Task: estimate the r²SCAN result for LuIn2Sn (P4/mmm).
Answer: plasma frequency 7.01 eV, rms Fermi velocity 10.4 ×10⁵ m/s, resistivity times mean free path 11.3 ×10⁻¹⁶ Ω m², lowest plasma frequency 6.85 eV, highest plasma frequency 7.31 eV and resistivity times mean free path along best axis 10.5 ×10⁻¹⁶ Ω m²

Task: estimate the r²SCAN result for Th5Pb4 (P6_3/mcm).
Answer: nearest neighbours (Th–Pb) 3.21 Å and nearest neighbours (Th–Th) 3.32 Å

Q: What does r²SCAN give for La3Rh7Zn2 (R-3m)?
A: The bulk modulus is 146 GPa.

Q: What does r2SCAN shifted to the HSE06 gap give for Rb3NaHg2H8 (P-3m1)?
A: The refractive index at long wavelengths is 1.82, the electronic permittivity is 3.30, the refractive index at 589 nm is 1.88, the birefringence at long wavelengths is 0.001, the birefringence at 589 nm is 0.004 and the Abbe number is 19.

Task: estimate the r2SCAN+rVV10 result for C23H32O6 (P1).
Answer: mean Bader basin volume (C) 8.0 Å³, mean Bader basin volume (H) 5.8 Å³ and mean Bader basin volume (O) 16.7 Å³

Q: What does r²SCAN give for FeRu2Ir9 (P4/mmm) (remark: metallic, and in good metals electrons carry most of the heat)?
A: The bulk over shear modulus is 1.57, the longitudinal sound speed is 5.69 km/s, the transverse sound speed is 3.34 km/s, the mean sound speed is 3.70 km/s, the Debye temperature is 458 K and the minimum lattice thermal conductivity is 1.2 W/(m K).

Task: estimate the r²SCAN result for Ti8C3N (P6_3mc).
Answer: absorption of a small sphere in water (400 to 700 nm) 17 μm²/μm³ and absorption of a small sphere in water (700 to 1350 nm) 5.4 μm²/μm³

Q: What does r²SCAN give for Gd2Zn6Ge3 (P-62m)?
A: The nearest neighbours (Zn–Ge) is 2.48 Å, the nearest neighbours (Zn–Zn) is 2.48 Å and the nearest neighbours (Gd–Ge) is 3.09 Å.

Q: What does r²SCAN give for Y2ScRh3 (Cmmm)?
A: The plasma frequency is 4.51 eV, the rms Fermi velocity is 6.10 ×10⁵ m/s, the resistivity times mean free path is 15.6 ×10⁻¹⁶ Ω m², the lowest plasma frequency is 4.03 eV, the highest plasma frequency is 4.79 eV and the resistivity times mean free path along best axis is 14.1 ×10⁻¹⁶ Ω m².

Q: What does r2SCAN+rVV10 give for C5H11F4N2P (P-1)?
A: The distance to the next valence band is 0.04 eV.

Task: estimate the r2SCAN+rVV10 shifted to the HSE06 gap result for CaSn2Se3 (P-3m1).
Answer: refractive index at 589 nm (across c) 4.82 and refractive index at 589 nm (along c) 4.15

Task: estimate the r²SCAN result for Hg (Cmmm).
Answer: states at Fermi level with spin-orbit coupling 0.28 per eV per atom